| compound | symmetry | system | theory | remark | result |
|---|---|---|---|---|---|
| ordered Sn₀.₅Ge₀.₅Pb₂ | Cm | - | r2SCAN | - | D(E) averaged from about 0.2 eV below to about 0.2 eV above E_F 0.205 states/eV per atom |
| CuCoVO₄ | Cmcm | - | PBE+U | - | largest atomic spin magnetic moment 2.710 μB |
| CaLaGdCu₆ | P6/mmm | - | HSE06 | doubtful: it includes the strain energy of another functional's geometry | enthalpy of formation -0.12 eV/atom |
| Ga₆AlPSb₆ | Imm2 | - | HSE06 | - | calculated band gap E_g 0.91 eV |
| AuAl₈ | I4/mmm | biaxially strained by +1.5% in the (100) plane, cell otherwise fixed | WC | - | D(E) averaged from about 0.2 eV below to about 0.2 eV above E_F 0.337 states/eV per atom |
| C40 vanadium disilicide | - | - | LDA | - | D(E) averaged from about 0.2 eV below to about 0.2 eV above E_F 0.584 states/eV per atom |
| HfZr₂S₃Se₃ | Cm | under biaxial strain of +0.8% in the (001) plane | HSE03 | - | calculated band gap E_g 1.27 eV |
| KAgPtF₆ | P312 | under biaxial strain of -2% in the (0001) plane | PBEsol | - | reflectivity R(λ = 589 nm) 12.61 %; refractive index n (λ = 589 nm) 1.774; k (589 nm) 0.652; refractive index n (λ = 193 nm) 2.173; k (193 nm) 0.064 |
| LaPtPb2Si | I4mm | - | PBEsol | without LO-TO splitting | highest-frequency Γ mode without LO–TO splitting 398 cm^-1 |
| Y₂TiCoSi₂ | P4̄m2 | - | r2SCAN | - | enthalpy of formation -0.68 eV/atom |
| Fe₂CoB₂ | P4/mbm | - | PBEsol | doubtful | MAE per unit volume (positive for easy-axis anisotropy) -0.085 MJ/m³ |
| MnAg10 | C2/m | - | PBEsol | - | net spin moment 0.38 μB per atom |